## ZnO (P63mc) with Y on 2.78% of the Zn sites (1.2×10²¹ cm⁻³), periodic array of neutral dopants, at the undoped r2SCAN lattice, no spin-orbit coupling
r2SCAN results
remark: the same calculation in HSE06 missed its lab check
c-axis optical effective mass of the undoped host at the same electron density in the rigid-band approximation: 0.457 mₑ
m*_opt ⊥ c (undoped host, rigid bands, same n): 0.477 mₑ

## P6₃mc phase of GaN with 1.39% of its nitrogen atoms replaced by selenium (6.1×10²⁰ cm⁻³), periodic array of neutral dopants, at the undoped r2SCAN lattice, no spin-orbit coupling
LAK on r²SCAN geometries results
remark: the same calculation in HSE06 missed its lab check
c-axis optical effective mass of the undoped host at the same electron density in the rigid-band approximation: 0.346 mₑ
m*_opt ⊥ c (undoped host, rigid bands, same n): 0.388 mₑ

## 2H-WS2 (P63/mmc) with a substitutional Nb_W density of 3.7×10²⁰ cm⁻³ (2% of the W sublattice), bulk layered crystal, periodic array of neutral dopants, at the undoped r2SCAN+rVV10 lattice, no spin-orbit coupling
LAK on r²SCAN+rVV10 geometries results
remark: the same calculation in HSE06 missed its lab check
m*_opt along c (rigid-band model of the undoped host at the same hole density): 0.753 mₑ
m_opt,⊥c of the pristine host under rigid-band hole doping to the same carrier concentration: 0.665 mₑ

## rhombohedral InGaZnO4 (R3m) with Zr substituting for 11.1% of the In (1.4×10²¹ dopants per cm³), crystal with Ga and Zn in separate layers, periodic array of neutral dopants, at the undoped r2SCAN lattice, no spin-orbit coupling
HSE06 on r²SCAN geometries results
remark: this method missed its lab check
c-axis optical effective mass of the undoped host at the same electron density in the rigid-band approximation: 0.534 mₑ
m*_opt ⊥ c (undoped host, rigid bands, same n): 0.424 mₑ

## 4H-SiC (P63mc) doped with 7.6×10²⁰ cm⁻³ Al (1.56% of the Si sublattice), periodic array of neutral dopants, site beside 4 C (hexagonal), at the undoped r2SCAN lattice, site symmetry 3m, no spin-orbit coupling
HSE06 on r²SCAN geometries results
remark: this method missed its lab check; another form is close in energy, and other methods may prefer it
m*_opt along c (rigid-band model of the undoped host at the same hole density): 1.01 mₑ
m_opt,⊥c of the pristine host under rigid-band hole doping to the same carrier concentration: 1.08 mₑ

## Al-doped Si3Ge (P-4m2, 2.08% of Si sites substituted, 7.5×10²⁰ cm⁻³), ordered alloy, periodic array of neutral dopants, site beside 2 Si and 2 Ge, at the undoped r2SCAN lattice, site symmetry mm2, no spin-orbit coupling
LAK on r²SCAN geometries results
remark: the same calculation in HSE06 missed its lab check; another form is close in energy, and other methods may prefer it
m*_opt along c (rigid-band model of the undoped host at the same hole density): 0.359 mₑ
m_opt,⊥c of the pristine host under rigid-band hole doping to the same carrier concentration: 0.358 mₑ

## GaN (P63mc) with Sn on 6.25% of the Ga sites (2.7×10²¹ cm⁻³), periodic array of neutral dopants, at the undoped r2SCAN lattice, no spin-orbit coupling
HSE06 on r²SCAN geometries results
remark: this method missed its lab check
c-axis optical effective mass of the undoped host at the same electron density in the rigid-band approximation: 0.567 mₑ
m*_opt ⊥ c (undoped host, rigid bands, same n): 0.639 mₑ

## phosphorus-doped 4H-SiC (P6_3mc) containing 1.0×10²¹ cm⁻³ of substitutional P_C (2.08% of that sublattice), periodic array of neutral dopants, site beside 4 Si (hexagonal), at the undoped r2SCAN lattice, site symmetry 3m, no spin-orbit coupling
r2SCAN results
remark: the same calculation in HSE06 missed its lab check; another form is close in energy, and other methods may prefer it
c-axis optical effective mass of the undoped host at the same electron density in the rigid-band approximation: 0.613 mₑ
m*_opt ⊥ c (undoped host, rigid bands, same n): 0.374 mₑ

## Si3Ge (P-4m2) with Sb on 12.5% of the Ge sites (1.5×10²¹ cm⁻³), ordered alloy, periodic array of neutral dopants, at the undoped r2SCAN lattice, no spin-orbit coupling
LAK on r²SCAN geometries results
remark: the same calculation in HSE06 missed its lab check
c-axis optical effective mass of the undoped host at the same electron density in the rigid-band approximation: 0.508 mₑ
m*_opt ⊥ c (undoped host, rigid bands, same n): 0.457 mₑ

## 2H-WSe2 (P63/mmc) with Ta on 3.12% of the W sites (5.0×10²⁰ cm⁻³), bulk layered crystal, periodic array of neutral dopants, at the undoped r2SCAN+rVV10 lattice, no spin-orbit coupling
LAK on r²SCAN+rVV10 geometries results
remark: the same calculation in HSE06 missed its lab check
m*_opt along c (rigid-band model of the undoped host at the same hole density): 1.08 mₑ
m_opt,⊥c of the pristine host under rigid-band hole doping to the same carrier concentration: 0.754 mₑ

## ZnO (P63mc) with Y on 6.25% of the Zn sites (2.6×10²¹ cm⁻³), periodic array of neutral dopants, at the undoped r2SCAN lattice, no spin-orbit coupling
HSE06 on r²SCAN geometries results
remark: this method missed its lab check
c-axis optical effective mass of the undoped host at the same electron density in the rigid-band approximation: 0.538 mₑ
m*_opt ⊥ c (undoped host, rigid bands, same n): 0.557 mₑ

## Nb-doped SnO2 (P42/mnm, 2.08% of Sn sites substituted, 5.7×10²⁰ cm⁻³), periodic array of neutral dopants, at the undoped r2SCAN lattice, no spin-orbit coupling
TASK on r²SCAN geometries results
remark: the same calculation in HSE06 missed its lab check; dopant states pin the Fermi level, so the carrier count is an estimate
c-axis optical effective mass of the undoped host at the same electron density in the rigid-band approximation: 0.298 mₑ
m*_opt ⊥ c (undoped host, rigid bands, same n): 0.361 mₑ

## 2H-MoS2 (P63/mmc) with a substitutional Nb_Mo density of 7.7×10²⁰ cm⁻³ (4.17% of the Mo sublattice), bulk layered crystal, periodic array of neutral dopants, at the undoped r2SCAN+rVV10 lattice, no spin-orbit coupling
r²SCAN on r²SCAN+rVV10 geometries results
remark: the same calculation in HSE06 missed its lab check
m*_opt along c (rigid-band model of the undoped host at the same hole density): 1.07 mₑ
m_opt,⊥c of the pristine host under rigid-band hole doping to the same carrier concentration: 0.781 mₑ

## 2H-MoS2 (P63/mmc) with V on 4.17% of the Mo sites (7.7×10²⁰ cm⁻³), bulk layered crystal, periodic array of neutral dopants, at the undoped r2SCAN+rVV10 lattice, no spin-orbit coupling
TASK on r²SCAN+rVV10 geometries results
remark: the same calculation in HSE06 missed its lab check
m*_opt along c (rigid-band model of the undoped host at the same hole density): 1.02 mₑ
m_opt,⊥c of the pristine host under rigid-band hole doping to the same carrier concentration: 0.748 mₑ

## Si3Ge (P-4m2) with B on 0.694% of the Si sites (2.5×10²⁰ cm⁻³), ordered alloy, periodic array of neutral dopants, site beside 4 Si, at the undoped r2SCAN lattice, site symmetry -42m, no spin-orbit coupling
r2SCAN results
remark: the same calculation in HSE06 missed its lab check; another form is close in energy, and other methods may prefer it
m*_opt along c (rigid-band model of the undoped host at the same hole density): 0.314 mₑ
m_opt,⊥c of the pristine host under rigid-band hole doping to the same carrier concentration: 0.319 mₑ

## SnO2 (P42/mnm) doped on the O site at an atomic ratio F/(F+O) of 2.08% (1.1×10²¹ cm⁻³), periodic array of neutral dopants, at the undoped r2SCAN lattice, no spin-orbit coupling
HSE06 on r²SCAN geometries results
remark: this method missed its lab check
c-axis optical effective mass of the undoped host at the same electron density in the rigid-band approximation: 0.338 mₑ
m*_opt ⊥ c (undoped host, rigid bands, same n): 0.416 mₑ

## 2H-WSe2 (P63/mmc) with Nb on 4.17% of the W sites (6.7×10²⁰ cm⁻³), bulk layered crystal, periodic array of neutral dopants, at the undoped r2SCAN+rVV10 lattice, no spin-orbit coupling
HSE06 on r²SCAN+rVV10 geometries results
remark: this method missed its lab check
m*_opt along c (rigid-band model of the undoped host at the same hole density): 1.18 mₑ
m_opt,⊥c of the pristine host under rigid-band hole doping to the same carrier concentration: 0.664 mₑ

## SnO2 (P42/mnm) with As on 6.25% of the Sn sites (1.7×10²¹ cm⁻³), periodic array of neutral dopants, at the undoped r2SCAN lattice, no spin-orbit coupling
HSE06 on r²SCAN geometries results
remark: this method missed its lab check
c-axis optical effective mass of the undoped host at the same electron density in the rigid-band approximation: 0.376 mₑ
m*_opt ⊥ c (undoped host, rigid bands, same n): 0.463 mₑ

## ZnO (P63mc) with Lu on 2.78% of the Zn sites (1.2×10²¹ cm⁻³), periodic array of neutral dopants, at the undoped r2SCAN lattice, no spin-orbit coupling
LAK on r²SCAN geometries results
remark: the same calculation in HSE06 missed its lab check
c-axis optical effective mass of the undoped host at the same electron density in the rigid-band approximation: 0.458 mₑ
m*_opt ⊥ c (undoped host, rigid bands, same n): 0.475 mₑ

## 4H-SiC (P63mc) with P on 1.56% of the Si sites (7.6×10²⁰ cm⁻³), periodic array of neutral dopants, site beside 4 C (quasi-cubic), at the undoped r2SCAN lattice, site symmetry 3m, no spin-orbit coupling
HSE06 on r²SCAN geometries results
remark: this method missed its lab check; another form is close in energy, and other methods may prefer it
c-axis optical effective mass of the undoped host at the same electron density in the rigid-band approximation: 0.559 mₑ
m*_opt ⊥ c (undoped host, rigid bands, same n): 0.364 mₑ

## SnO2 (P42/mnm) doped on the Sn site at an atomic ratio P/(P+Sn) of 6.25% (1.7×10²¹ cm⁻³), periodic array of neutral dopants, at the undoped r2SCAN lattice, no spin-orbit coupling
HSE06 on r²SCAN geometries results
remark: this method missed its lab check
c-axis optical effective mass of the undoped host at the same electron density in the rigid-band approximation: 0.376 mₑ
m*_opt ⊥ c (undoped host, rigid bands, same n): 0.463 mₑ

## 2H-MoSe2 (P63/mmc) with a substitutional Nb_Mo density of 5.0×10²⁰ cm⁻³ (3.12% of the Mo sublattice), bulk layered crystal, periodic array of neutral dopants, at the undoped r2SCAN+rVV10 lattice, no spin-orbit coupling
LAK on r²SCAN+rVV10 geometries results
remark: the same calculation in HSE06 missed its lab check
m*_opt along c (rigid-band model of the undoped host at the same hole density): 1.34 mₑ
m_opt,⊥c of the pristine host under rigid-band hole doping to the same carrier concentration: 0.872 mₑ

## As-substituted 2H-MoSe2 (P63/mmc, 6.25% of the Se sublattice, 2.0×10²¹ dopants/cm³), bulk layered crystal, periodic array of neutral dopants, at the undoped r2SCAN+rVV10 lattice, no spin-orbit coupling
HSE06 on r²SCAN+rVV10 geometries results
remark: this method missed its lab check
m*_opt along c (rigid-band model of the undoped host at the same hole density): 1.57 mₑ
m_opt,⊥c of the pristine host under rigid-band hole doping to the same carrier concentration: 0.816 mₑ

## heavily niobium-doped ZnO (P63mc, 2.78% of the zinc replaced, 1.2×10²¹ dopant atoms/cm³), periodic array of neutral dopants, at the undoped r2SCAN lattice, site symmetry m, no spin-orbit coupling
HSE06 on r²SCAN geometries results
remark: this method missed its lab check; another form is close in energy, and other methods may prefer it
c-axis optical effective mass of the undoped host at the same electron density in the rigid-band approximation: 0.435 mₑ
m*_opt ⊥ c (undoped host, rigid bands, same n): 0.453 mₑ